r2SCAN-D4//ωB97X-D3(BJ) predicts that the gas-phase dissociative ionization e⁻ + Hf(NMe2)(OH)3 → Hf(OH)3 + NMe2⁺ (rearranged) + 2 e⁻ (remark: not checked against measurements) has a thermochemical reaction threshold ΔE(0 K) of 9.72 eV.
r2SCAN+rVV10 predicts that the band of the Hf-Cl stretch of Cl bonded to Hf (mixed with the motion of the slab's own bonds; 2 modes per cell) at the reacting site after the step O-H* + HfCl4 → O-HfCl3* + HCl on silicon (111) surface terminated with one OH group per outermost atom (in-plane cell area of 1.2 nm²) (remark: an idealized termination; the product may have lower forms; less sure, as it couples to atoms that were held) has an assigned motion's contribution to the vibrational band of 59 %.
DD-PBE0 on HSE06 geometries gives a substitutional Nb impurity at the Si site (Nb(Si)) in zincblende SiGe (an ordered alloy, charge 0, spin 1/2, about D2d symmetry, nucleus: Nb with 4 Ge at 2.54 Å, part of the defect and with the most spin) (remark: not checked against measurements) a ⁹³Nb quadrupole coupling constant e²Qq/h of -47.1 MHz.
harmonic transition-state theory on rev-vdW-DF2 gives Si₃H₈* dissociation into SiH₃SiH₂SiH₂* and H* on Si-terminated Mo₃Si(110) with 8.9 preadsorbed Cl atoms per nm² (in-plane cell area 1.35 nm²) (remark: this method missed its lab check on clean surfaces' barriers; the surface itself rearranges; the layer rearranges into a higher form than its reference, and a lower one may exist; an adsorbed state may be short-lived; the barrier may be too high, as the path starts above the reactants' lowest state; the saddle has no imaginary mode on a rigid slab; the barrier may be too low, as DFT didn't follow the whole path) a log10 k_b (s⁻¹ per site, unit coverages) at 300 °C of 1.2.
r2SCAN+rVV10 predicts that ZrCp(NMe2)3 adsorbed on bare β-Ga2O3(010) (coverage 0.73 per nm², intact) (remark: the surface is metastable, as it has a lower form; a bond of the surface opens) has a distortion energy of the surface on adsorption of 2.07 eV, an E_def(adsorbate) of 3.09 eV, an E_int between the deformed adsorbate and surface of -9.84 eV and a nonlocal dispersion component of E_ads of -1.03 eV.
HSE06 + transition-state theory with a kT/h prefactor predicts that a near-interface dangling-bond defect on a Si atom bonded to three C atoms, in SiO₂ on the polar (0001)/(000-1) surfaces of 4H-SiC (0.8 Å into the 4H-SiC from interface 1, the Si face, (0001), of 4H-SiC against SiO2, total charge +1, reaction: Si-F → bare Si + F in a nearby bond) (remark: one path at one site in one model; the bonds that change differ from those named; an end point may not be fully relaxed; not checked against measurements) has a log₁₀ of the backward reaction rate constant, s⁻¹, at 125 °C of -11.8 and a log₁₀ of the backward reaction rate constant, s⁻¹, at 400 °C of -1.5.
ωB97M-V/C-PCM//B3LYP-D4 gives the cleavage of the Si–O bond in the Ti silicate model cluster SiF₃-OTi(OH)₃ by aqueous HF (explicit solvation by 3 further H2O, 1 mol dm⁻³ etchant, by an associative mechanism) (remark: this method missed its lab check; the metal has fewer neighbors than in many solids, so may react far more easily than its film; the metal may hold too few waters; forms with a further bridge, which can be much lower, were left out) an effective activation Gibbs energy at 25 °C (maximum rise above the lowest preceding minimum, reactants included) of 55.9 kJ/mol and a log10 of the pseudo-first-order Eyring rate constant per bond in s⁻¹ at 25 °C and 1 mol/L etchant of 3.0.
r2SCAN+rVV10 gives a Cl atom (in Cl3Si; bonded to Si, and to Al of the surface; one of 2 alike) of the adsorbed product of the step SiCl3* → SiCl2* + Cl* (earlier: Si2Cl6 dissociates at its bond to SiCl3; SiCl3 = trichlorosilyl) on bare α-Al2O3(0001) (coverage 0.73 per nm²) (remark: the product may have lower forms) a bond length d(Cl-Si) of 2.40 Å, a Cl–Al bond length to the surface of 2.28 Å and a vertical position with respect to the top non-H surface atom prior to adsorption of 2.6 Å.
rev-vdW-DF2//r2SCAN+rVV10 predicts that the reaction Zr(C2H5)2* + F* + C2H6(g) → Zr(C2H5)3* + HF(g) at a top Zr atom (originally bonded to 6 F; already out on the surface, 6.4 Å from its lattice site) on ZrO₂(1̄11) (monoclinic, fluorinated surface, 18.0 F/nm²) (after surface restructuring, in a cell of 1.33 nm²) (remark: not checked against measurements; the last uptake includes an O atom's return to its site; the surface has many rebuilt forms, and lower ones may exist; the surface is metastable, as it has a lower form) has a ligand-uptake reaction energy of 2.42 eV.
LAK on r2SCAN geometries gives an O atom (bonded to 1 In, 1 Ga and 2 Zn; 2.91 Å from the defect) at interstitial H (charge -1; as H on metal; nearest metals In at 1.8 Å, Zn at 1.9 Å, Ga at 2.7 Å, Zn at 2.8 Å and In at 3.6 Å) in a-InGaZnO (In:Ga:Zn = 2:1:2) (remark: such values missed their lab check; a learned potential made the glass; usually not the lowest form at this charge; includes a lasting rearrangement of the glass) a C_Q(¹⁷O) of -2.81 MHz.
harmonic transition-state theory on rev-vdW-DF2 predicts that Mo(NH₃)I₃* → MoI₃* + NH₃* on the Mo/N-terminated β-Mo₂N(001) surface (remark: this method missed its lab check on barriers; the program warned about an electronic state; no saddle, as the path falls straight to the products; further bonds break past the saddle) has a log10 k_b (s⁻¹ per site, unit coverages) at 300 °C of 7.5.
r2SCAN-D4/SMD//B3LYP-D4 gives the aqueous cleavage of the Ge-Ge bond of GeH2(GeH3)-GeH3 (a cluster model of germanium) by HF2⁻ (1 further explicit water, etchant at 1 mol/L, direct path with no adduct) (remark: this method missed its lab check; with so few waters the separated reactants lie too high, so the etchant seems too reactive) a free energy of the pre-reaction complex with respect to the isolated reactants at 25 °C of 30.2 kJ/mol, a Gibbs energy of the transition state relative to the separated reactants (2 Ge-F bonds form, Ge-Ge breaks and H transfer, 25 °C) of 143.8 kJ/mol and a Gibbs free energy of the product complex relative to the separated reactants at 25 °C of 43.5 kJ/mol.
ωB97M-V/SMD//B3LYP-D4 predicts that the second intermediate in the aqueous cleavage of the Si-O bond of SiF3-OB(OH)2 (a cluster model of borosilicate glass) by acid hydrolysis with H3O⁺ (3 further explicit waters, etchant at 1 mol/L, associative path; at this point: adduct) has a WBI(Si–O_leaving) of 0.65.
r2SCAN+rVV10 predicts that rock salt Zn0.67Mg0.33O with Se on 4.17% of the anion sites (stress-free, one quasi-random Zn32Mg16O46Se2 cell) (remark: not checked against measurements) has a unit-cell edge length a of 4.294 Å.
r2SCAN+rVV10 gives a shorted FeCAP made of (001)-oriented Pca21 Hf₀.₅Zr₀.₅O₂ and (111)-oriented, nitrogen-terminated TiN electrodes (6 cation planes thick, ordered alloy, rock-salt TiN strained to fit the film, abrupt single-domain model, polarization counted from cubic fluorite, at the interface that the polarization points away from) (remark: not checked against measurements; an electrode reconstructed) a N_contacts/A for Zr(film)–Ti(electrode) of 6.3 per nm², a shortest Zr(film)–Ti(electrode) distance of 3.31 Å and an average Zr(film)–Ti(electrode) contact distance of 3.71 Å.
RPBE on rescaled r2SCAN geometries gives a free-standing 1.24 nm thick (100) film of CoSi2 (Fm-3m) (9 atomic layers, both faces Si-terminated, with 7.1 O atoms/nm² adsorbed in an ordered layer on the top face, 300 K, current along [011]) (remark: not checked against measurements) a width-normalized ballistic conductance of 8.92 G₀/nm, a ballistic conductance per unit area of 0.550 ×10¹⁵ S/m², a ballistic conductance per area normalized to the bulk value of 0.703, a conductivity normalised by its bulk value at the same constant τ of 0.488, a ratio of majority-spin to total ballistic conductance of 54 % and a ballistic conductance normalized to the clean-film value in the same crystallographic direction of 0.657.
HSE06 predicts that a substitutional Mg impurity at the Si site paired with a vacancy on the O sublattice (Mg(Si)–V(O)) in alpha-quartz SiO₂ (spin-polarized, total moment 1 μB at charge state +1 and 0 μB at charge state 0) has a mass-weighted atomic displacement between the relaxed +1 and 0 charge states of 2.49 amu^½ Å and a largest atom displacement on changing charge state, +1/0 of 0.25 Å.
r2SCAN + harmonic transition-state theory gives Arᵢ diffusion in cubic RuSi (Pm3̄m) (Ar replacing Si at rest, the Si atom kicked out, gas reference Ar at 1 bar, dilute, no compounds formed) (remark: not checked against measurements; the small cell strains the interstitial, raising its energy; the small cell strains the saddle, raising its energy) a log10 permeability in atoms/(m·s) at 100 °C of -188.9, a log10 permeability in atoms/(m·s) at 400 °C of -98.0 and a log10 permeability in atoms/(m·s) at 800 °C of -55.7.
r2SCAN on HSE06 geometries predicts that Zr on Y's site next to interstitial O in cubic Y2O3 (Ia-3) (charge 0, spin 1/2, on the Y site with 6 O at a mean 2.28 Å, about C1 symmetry) (remark: this charge is never the stable one) has a sum of O atomic spin populations of 1.01 electrons, a sum of Y atomic spin populations of 0.00 electrons and a sum of Zr atomic spin populations of -0.02 electrons.
r2SCAN+rVV10 predicts that one H2O molecule in glassy GeS₂ (at the bottleneck of one simulation cell, centered 1.6 Å from the nearest atom of the unperturbed glass, shortest guest–host contact H···S 2.27 Å) (remark: a learned potential made the glass; a lower path may be missing) has a jump length across the barrier of 5.9 Å, a largest shift in position of a glass atom from before to after the hop of 0.2 Å, a barrier height of that single hop above the higher of its two minima, at coarser numerical settings of 0.39 eV and a barrier height of that single hop above the lower of its two minima, at coarser numerical settings of 0.47 eV.
HSE06 gives a substitutional Mg impurity at the B site (Mg(B)) in zincblende BN (charge 0, spin 1/2, about C3v symmetry, nucleus: N with 3 B at 1.50 to 1.51 Å and 1 Mg at 1.82 Å, 3.02 Å from the atom with the most spin, mean of 3 alike) an atomic p spin population ρ_p (PAW sphere) of 0.025 electrons.
RPBE on rescaled r2SCAN geometries predicts that one bromine atom introduced into the amorphous Ti₃₇Al₂₇C₃₆ structure (in one cell, at the most stable site, with nearby atoms Al 2.54, Ti 2.54, Ti 2.72, Ti 2.75, Al 2.79, Ti 2.93, Ti 3.18 Å away, without zero-point energy) (remark: not checked against measurements; a most stable site has a host atom moved to another place, and a lower one may have been missed; a learned potential made the glass) has a lowest site solution energy per atom referenced to gaseous Br₂ of 0.19 eV.
HSE06 (relaxed in HSE06) + transition-state theory with r2SCAN prefactors gives H_i defect in amorphous Ga-Sn-Zn oxide, cation ratio Ga:Sn:Zn = 1:2:4 (average over sites) (remark: a learned potential made the glass; not checked against measurements) an order of magnitude (log10) of the per-second rate of the lowest-barrier H hop among the metals at 100 °C, charge state -1 of 2.7, an order of magnitude (log10) of the per-second rate of the lowest-barrier H hop among the metals at 250 °C, charge state -1 of 5.8 and an order of magnitude (log10) of the per-second rate of the lowest-barrier H hop among the metals at 400 °C, charge state -1 of 7.5.
B2GP-PLYP-D3(BJ)//ωB97X-D3(BJ) predicts that the gas-phase ion-pair formation e⁻ + Cr(CO)5(CNMe) → Cr(CO)4(CNMe)⁻ + CO⁺ + e⁻ (CNMe: methyl isocyanide) (remark: not checked against measurements; spin-contaminated) has a thermochemical reaction threshold ΔE(0 K) of 15.05 eV.